Simulation summary

formula & symmetry & system & experimental value & functional & result \\
\hline
cubic RuScTcZr & F-43m & - & - & r²SCAN & mass density 8.20 g/cm3; E$_{compound}$ − E$_{competing}$ phases 88 meV atom⁻¹; cohesive energy of the solid 6.01 eV atom⁻¹; density of states at the Fermi level 1.05 per eV per atom \\
cubic Fe$_3$Pd & Fm-3m & - & - & r²SCAN & mass density 8.83 g/cm3; cohesive energy of the solid 4.51 eV atom⁻¹; density of states at the Fermi level 0.62 per eV per atom \\
rhombohedral C$_3$Ga$_2$Ta$_5$ & R-3m & - & - & r²SCAN & mass density 13.26 g/cm3; E$_{compound}$ − E$_{competing}$ phases 0 meV atom⁻¹; cohesive energy of the solid 7.44 eV atom⁻¹; density of states at the Fermi level 0.20 per eV per atom \\
orthorhombic K$_2$O$_7$Zn$_6$ & Pnnm & spin-unpolarized & - & r²SCAN & mass density 4.96 g/cm3; cohesive energy of the solid 3.63 eV atom⁻¹ \\
tetradymite-type SSb$_2$Te$_2$ & R-3m & - & - & r²SCAN & mass density 5.65 g/cm3; E$_{compound}$ − E$_{competing}$ phases 4 meV atom⁻¹; cohesive energy of the solid 2.70 eV atom⁻¹ \\
monoclinic Hf$_2$N$_4$Zr & C2/m & - & - & r²SCAN & mass density 8.99 g/cm3; E$_{compound}$ − E$_{competing}$ phases 12 meV atom⁻¹; cohesive energy of the solid 7.21 eV atom⁻¹ \\
monoclinic As$_2$CaHfO$_8$ & C2/m & - & - & r²SCAN+rVV10 & mass density 5.01 g/cm3; E$_{compound}$ − E$_{competing}$ phases 53 meV atom⁻¹; cohesive energy of the solid 5.56 eV atom⁻¹ \\
orthorhombic OY$_6$ & Pnma & - & - & r²SCAN & mass density 4.67 g/cm3; E$_{compound}$ − E$_{competing}$ phases 67 meV atom⁻¹; cohesive energy of the solid 4.80 eV atom⁻¹; density of states at the Fermi level 0.73 per eV per atom \\
Heusler MgNi$_2$Sb & - & - & - & r²SCAN & mass density 7.67 g/cm3; E$_{compound}$ − E$_{competing}$ phases 130 meV atom⁻¹; cohesive energy of the solid 3.58 eV atom⁻¹; density of states at the Fermi level 0.39 per eV per atom \\
PbZrO4 & P21212 & - & - & r²SCAN & mass density 7.85 g/cm3; E$_{compound}$ − E$_{competing}$ phases 34 meV atom⁻¹; cohesive energy of the solid 5.60 eV atom⁻¹ \\
CaPd2Au4 & I4/mmm & - & - & PBEsol & mass density 13.71 g/cm3; E$_{compound}$ − E$_{competing}$ phases -7 meV atom⁻¹; density of states at the Fermi level 0.34 per eV per atom \\
Pt2Au & P-3m1 & - & - & r²SCAN & mass density 20.36 g/cm3; E$_{compound}$ − E$_{competing}$ phases 38 meV atom⁻¹; cohesive energy of the solid 4.89 eV atom⁻¹; density of states at the Fermi level 1.17 per eV per atom \\
Fe10O11 & P-1 & - & - & r²SCAN+U & mass density 5.57 g/cm3; E$_{compound}$ − E$_{competing}$ phases 41 meV atom⁻¹ \\
orthorhombic B$_4$La$_2$Rh$_4$Ru & Fmmm & - & - & r²SCAN & mass density 8.85 g/cm3; E$_{compound}$ − E$_{competing}$ phases -8 meV atom⁻¹; cohesive energy of the solid 6.26 eV atom⁻¹; density of states at the Fermi level 0.15 per eV per atom \\
orthorhombic Ba$_2$Bi$_2$Ca & Pnma & - & - & r²SCAN & mass density 5.64 g/cm3; E$_{compound}$ − E$_{competing}$ phases 94 meV atom⁻¹; cohesive energy of the solid 3.21 eV atom⁻¹ \\
tetragonal B$_4$Ir$_4$Sr & P4$_2$/n & - & - & r²SCAN & mass density 12.75 g/cm3; E$_{compound}$ − E$_{competing}$ phases -9 meV atom⁻¹; cohesive energy of the solid 6.65 eV atom⁻¹; density of states at the Fermi level 0.51 per eV per atom \\
monoclinic GeInRh$_2$ & P2$_1$/c & - & - & r²SCAN+rVV10 & mass density 9.70 g/cm3; E$_{compound}$ − E$_{competing}$ phases 77 meV atom⁻¹; cohesive energy of the solid 5.06 eV atom⁻¹; density of states at the Fermi level 0.37 per eV per atom \\
tetragonal BaGe$_2$Mg$_2$ & I4/mmm & - & - & r²SCAN & mass density 4.45 g/cm3; E$_{compound}$ − E$_{competing}$ phases -13 meV atom⁻¹; cohesive energy of the solid 3.20 eV atom⁻¹; density of states at the Fermi level 0.18 per eV per atom \\
monoclinic Be$_2$Te$_3$Zn & Cc & - & - & r²SCAN+rVV10 & mass density 5.32 g/cm3; E$_{compound}$ − E$_{competing}$ phases 8 meV atom⁻¹; cohesive energy of the solid 3.29 eV atom⁻¹ \\
tetragonal Cd$_5$OS$_4$ & I-4m2 & - & - & r²SCAN & mass density 5.07 g/cm3; E$_{compound}$ − E$_{competing}$ phases 48 meV atom⁻¹; cohesive energy of the solid 2.85 eV atom⁻¹ \\
Zn2NBr & Pna21 & - & - & r²SCAN & mass density 5.17 g/cm3; E$_{compound}$ − E$_{competing}$ phases -105 meV atom⁻¹; cohesive energy of the solid 2.78 eV atom⁻¹ \\
triclinic SiTe$_3$Tl$_3$ & P-1 & - & density = 7.37 g/cm³ (triclinic, X-ray density from lattice parameters) & r²SCAN & mass density 6.93 g/cm3; E$_{compound}$ − E$_{competing}$ phases -27 meV atom⁻¹; cohesive energy of the solid 2.87 eV atom⁻¹ \\
tetragonal Ag$_2$BeGeO$_4$ & I-4 & - & - & r²SCAN & mass density 6.35 g/cm3; E$_{compound}$ − E$_{competing}$ phases 23 meV atom⁻¹ \\
cubic CdTe$_4$Zn$_3$ & P-43m & - & - & r²SCAN+rVV10 & mass density 5.73 g/cm3; E$_{compound}$ − E$_{competing}$ phases 11 meV atom⁻¹; cohesive energy of the solid 2.57 eV atom⁻¹ \\
Ra3Ga & P63/m & - & - & r²SCAN & mass density 6.18 g/cm3; E$_{compound}$ − E$_{competing}$ phases 44 meV atom⁻¹; cohesive energy of the solid 1.95 eV atom⁻¹; density of states at the Fermi level 0.55 per eV per atom \\
orthorhombic Bi$_4$Ca$_3$ & Cmcm & - & - & r²SCAN & mass density 6.98 g/cm3; E$_{compound}$ − E$_{competing}$ phases 54 meV atom⁻¹; cohesive energy of the solid 2.95 eV atom⁻¹; density of states at the Fermi level 0.38 per eV per atom \\
cubic Ag$_3$Ga$_8$Mg$_3$ & Pm-3m & - & - & r²SCAN & mass density 5.85 g/cm3; E$_{compound}$ − E$_{competing}$ phases 199 meV atom⁻¹; cohesive energy of the solid 2.51 eV atom⁻¹; density of states at the Fermi level 0.39 per eV per atom \\
rhombohedral GaLi$_3$Mg$_4$ & R-3m & - & - & r²SCAN+rVV10 & mass density 2.07 g/cm3; E$_{compound}$ − E$_{competing}$ phases 27 meV atom⁻¹; cohesive energy of the solid 2.01 eV atom⁻¹; density of states at the Fermi level 0.27 per eV per atom \\
rhombohedral CrO$_{24}$P$_6$Sb$_3$ & R3 & - & - & r²SCAN+U & mass density 3.71 g/cm3; E$_{compound}$ − E$_{competing}$ phases -15 meV atom⁻¹ \\
orthorhombic AgGa$_6$Zn$_6$ & Immm & - & - & r²SCAN & mass density 7.01 g/cm3; E$_{compound}$ − E$_{competing}$ phases 128 meV atom⁻¹; cohesive energy of the solid 2.09 eV atom⁻¹; density of states at the Fermi level 0.31 per eV per atom \\
tetragonal Ag$_6$BaGe$_2$ & P4/mmm & - & - & r²SCAN+rVV10 & mass density 8.50 g/cm3; E$_{compound}$ − E$_{competing}$ phases 42 meV atom⁻¹; cohesive energy of the solid 3.44 eV atom⁻¹; density of states at the Fermi level 0.30 per eV per atom \\
KSr2TaO5 & Immm & - & - & r²SCAN & mass density 5.54 g/cm3; E$_{compound}$ − E$_{competing}$ phases 4 meV atom⁻¹; cohesive energy of the solid 5.95 eV atom⁻¹ \\